Calculated properties

surface-chlorinated (-111)-oriented monoclinic HfO2 carrying 2.3 terminally bound and 6.9 bridge-bonded Cl per nm², reaction Cl* + RuO4 → RuO4Cl* (bound by one of its O in the place of that Cl), surface cell area 1.31 nm², p = 10 Pa; transition-state theory on ωB97M-V//r2SCAN+rVV10 (remark: r2SCAN+rVV10 missed its lab check on sticking probabilities; includes the strain of a crowded layer; its electronic state is in doubt; the product can fall back, so it assumes a further step that takes 1 s); log10 of the net rate per site in s⁻¹, ignoring competing reactions (150 °C): -22.9; log10 of the net rate per site in s⁻¹, ignoring competing reactions (250 °C): -20.9; log10 of the net rate per site in s⁻¹, ignoring competing reactions (350 °C): -19.5; log10 of the net rate per site in s⁻¹, ignoring competing reactions (450 °C): -18.4